BaIn2 in P6/mmm / SG4 / electronic DOS in a window of about ±0.2 eV centered on the Fermi energy: 0.680 states/eV per atom / mean Fermi velocity ⟨vF⟩: 5.794 10⁵ m/s / Hill shear modulus: 20.60 GPa / VRH Young's modulus: 50.30 GPa / single-crystal elastic constant C11: 80.61 GPa / single-crystal elastic constant C12: 19.55 GPa
KCu4S3 in P4/mmm, (001) in-plane biaxial strain of +1% / DFT-PBEsol / electronic DOS in a window of about ±0.2 eV centered on the Fermi energy: 0.477 states/eV per atom / E_strained − E_unstrained: 0.800 meV atom⁻¹ / avg. in-plane stress (+ = tension): 0.678 GPa
ZrTi2PdSi4 in Pm / LAK / electronic DOS in a window of about ±0.2 eV centered on the Fermi energy: 0.404 states/eV per atom
TaRu3 in Pmm2, lattice fixed to that of CrRu3 / revTPSS / electronic DOS in a window of about ±0.2 eV centered on the Fermi energy: 0.963 states/eV per atom / mean Fermi velocity ⟨vF⟩: 3.988 10⁵ m/s
Pt4NiCd in P4/mmm / DFT-r2SCAN / electronic DOS in a window of about ±0.2 eV centered on the Fermi energy: 0.565 states/eV per atom / maximum site-projected spin moment: 1.079 Bohr magnetons / mL (most magnetic element): 0.022 Bohr magnetons
Ir2AgRu4 in Imm2 / DFT (LDA) / electronic DOS in a window of about ±0.2 eV centered on the Fermi energy: 0.993 states/eV per atom
FeCo2Cd in P4/mmm / rMS-RPBEl / electronic DOS in a window of about ±0.2 eV centered on the Fermi energy: 0.514 states/eV per atom / mean Fermi velocity ⟨vF⟩: 4.273 10⁵ m/s / spin polarization near the Fermi level: -47.47 % / maximum site-projected spin moment: 2.900 Bohr magnetons
Ti2AuAg in Pmm2 / SCAN+rVV10 / electronic DOS in a window of about ±0.2 eV centered on the Fermi energy: 0.783 states/eV per atom / mean Fermi velocity ⟨vF⟩: 3.360 10⁵ m/s / spin polarization near the Fermi level: 10.36 % / maximum site-projected spin moment: 0.887 Bohr magnetons
Si5CSn4 in R3m, (11-20) in-plane biaxial strain of +1% / DFT-PBEsol / electronic DOS in a window of about ±0.2 eV centered on the Fermi energy: 0.104 states/eV per atom / E_strained − E_unstrained: 2.050 meV atom⁻¹ / avg. in-plane stress (+ = tension): 1.436 GPa
Ti4CrFe3 in P4/mmm / MVS / electronic DOS in a window of about ±0.2 eV centered on the Fermi energy: 0.573 states/eV per atom
Co2InAg3Ru4 in Amm2, lattice fixed to that of Co2InAg3Cu4 / r2SCAN+rVV10 / electronic DOS in a window of about ±0.2 eV centered on the Fermi energy: 0.924 states/eV per atom / spin polarization near the Fermi level: 3.03 % / maximum site-projected spin moment: 2.110 Bohr magnetons
LaScP2 in R-3m / OFR2 / electronic DOS in a window of about ±0.2 eV centered on the Fermi energy: 0.114 states/eV per atom
V3Ag in Pm-3m, at 7.5 GPa / r2SCAN+rVV10 / electronic DOS in a window of about ±0.2 eV centered on the Fermi energy: 1.563 states/eV per atom / mean Fermi velocity ⟨vF⟩: 2.538 10⁵ m/s
PbGeSi in P-3m1, (0001) in-plane biaxial strain of -2.4% / DFT-HSE06 / electronic DOS in a window of about ±0.2 eV centered on the Fermi energy: 0.278 states/eV per atom / avg. in-plane stress (+ = tension): -1.994 GPa
Au4InSb3 in Cmmm, (010) in-plane biaxial strain of -0.75% / DFT (LDA) / electronic DOS in a window of about ±0.2 eV centered on the Fermi energy: 0.463 states/eV per atom
AuPSe2 in Pm, on the lattice of AuPS2 / PBEsol+D3(BJ) / electronic DOS in a window of about ±0.2 eV centered on the Fermi energy: 0.336 states/eV per atom / mean Fermi velocity ⟨vF⟩: 3.490 10⁵ m/s
Pd3Cu3Au2 in Cmmm, (001) in-plane biaxial strain of +1% / LAK / electronic DOS in a window of about ±0.2 eV centered on the Fermi energy: 0.369 states/eV per atom
Nb2V3Fe in R-3m, (0001) in-plane biaxial strain of +0.8% / SCAN+rVV10 / electronic DOS in a window of about ±0.2 eV centered on the Fermi energy: 0.826 states/eV per atom
TaTi2Se6 in C2/m / r2SCAN+D3(BJ) / electronic DOS in a window of about ±0.2 eV centered on the Fermi energy: 0.399 states/eV per atom
Sr2Mn2OSe2F2 in I4/mmm, no spin / BEEF-vdW / electronic DOS in a window of about ±0.2 eV centered on the Fermi energy: 0.859 states/eV per atom
PtNi3Cu3Al in R3m / DFT-r2SCAN / electronic DOS in a window of about ±0.2 eV centered on the Fermi energy: 0.551 states/eV per atom
Ba2AgHg4Sb3 in P-4m2 / BEEF-vdW (remark: doubtful) / electronic DOS in a window of about ±0.2 eV centered on the Fermi energy: 0.377 states/eV per atom
MoS2 in P6_3mc, lattice fixed to that of VS2 / DFT (LDA) / electronic DOS in a window of about ±0.2 eV centered on the Fermi energy: 0.385 states/eV per atom
Y2Cr2C3 in C2/m, (001) in-plane biaxial strain of -2% / MS-B86bl / electronic DOS in a window of about ±0.2 eV centered on the Fermi energy: 0.549 states/eV per atom / E_strained − E_unstrained: 8.897 meV atom⁻¹ / avg. in-plane stress (+ = tension): -5.425 GPa